Calculations on an O atom (bonded to 1 In, 1 Ga and 1 Zn; 3.73 Å from the defect) at interstitial H (charge +1; as a hydroxyl; nearest metals Ga at 2.4 Å, Zn at 2.4 Å, Zn at 2.5 Å, Zn at 2.8 Å and Ga at 2.9 Å) in InGaZnO₄ in the amorphous state with LAK on r²SCAN geometries (remark: such values missed their lab check; a learned potential made the glass) yield a C_Q(¹⁷O) of -2.85 MHz. Calculations on the reaction O-[C3H9Si]* + MoO2Cl2 → O-MoOCl2(O[C3H9Si])* at a full inhibitor layer of (dimethylamino)trimethylsilane (bound by SiMe3(NMe2) + H* → SiC3H9* + C2H7N; 2.7 per nm²), less one molecule per cell, on a-WO₃ with 4.1 OH/nm² (W native oxide model) (supercell area of 1.46 nm²) with r²SCAN+rVV10 (remark: one patch of a glass that a learned potential made) yield a net Bader charge of the reacting Si atom at the TS of 3.01 e and a net Bader charge of the reacting Mo atom at the TS of 2.57 e. Calculations on an isolated pair of neutral Ag and W atoms (lowest electronic state found, spin-unrestricted) with scalar-relativistic LDA (remark: unlike r2SCAN's) yield a net number of unpaired electrons at 0.4 Å of 3 and a net number of unpaired electrons at 1.4 Å of 3. With r²SCAN + spin-orbit coupling, we obtain for GaPtZr (space group P6̄2c, No. 190) (after r2SCAN structural relaxation) an average Fermi velocity of 2.64 ×10⁵ m/s.